Simulation summary

Crystal, Space group, Case, Method, Remark, Result
C₈H₄As₂, "P2₁/c, No. 14", at 4 GPa, rVV10, doubtful: the cell isn't fully relaxed, hole mass (harmonic mean over directions) 0.583 m_e
Ba2MgBi2, Cmc21, -1.6% uniaxial strain along [010], r2SCAN, -, "hole mass (harmonic mean over directions) 0.267 m_e; energy relative to the unstrained cell 1.208 meV/atom; uniaxial stress, positive in tension -0.548 GPa"
Sr₂HfSnO₆, "Fm-3m, No. 225", at 10 GPa, r2SCAN, doubtful, hole mass (harmonic mean over directions) 1.150 m_e
Zn₂HgS₂Te, "Cm, No. 8", -, TASK, -, hole mass (harmonic mean over directions) 0.307 m_e
BaPbSn₂O₆, "Amm2, No. 38", -, PBEsol, -, hole mass (harmonic mean over directions) 1.311 m_e; shear modulus (Hill average) 75.85 GPa; Young's modulus (Hill average) 192.1 GPa; Poisson's ratio (Hill average) 0.266; longitudinal speed of sound in a polycrystal 5.425 km/s
TlSbF₄, "C2, No. 5", -, HSE06, doubtful, hole mass (harmonic mean over directions) 1.659 m_e
C₂H₆S₂, "P2₁2₁2₁, No. 19", +1.5% shear strain between [100] and [010], rVV10, doubtful: the cell isn't fully relaxed, hole mass (harmonic mean over directions) 4.093 m_e; energy relative to the unstrained cell 0.080 meV/atom; shear stress 0.045 GPa
bromoform (CHBr3), P63, at 8 GPa, vdW-DF-cx, doubtful, hole mass (harmonic mean over directions) 0.778 m_e
Si₆H₂₂N₂O₆P₂, "P2₁/c, No. 14", -, r²SCAN+rVV10, doubtful, hole mass (harmonic mean over directions) 3.240 m_e
CaCd₂SSe₂, "Imm2, No. 44", -, r2SCAN, -, hole mass (harmonic mean over directions) 1.292 m_e; shear modulus (Hill average) 9.90 GPa; Young's modulus (Hill average) 27.76 GPa; Poisson's ratio (Hill average) 0.403; longitudinal speed of sound in a polycrystal 3.778 km/s
InGaAl₃P₅, "R3m, No. 160", "+3.6% biaxial strain in the (0001) plane, other dimensions held", LDA, -, hole mass (harmonic mean over directions) 0.255 m_e
CsRbO₂, "C2/c, No. 15", on the lattice of CsKO2, HLE17, -, hole mass (harmonic mean over directions) 5.131 m_e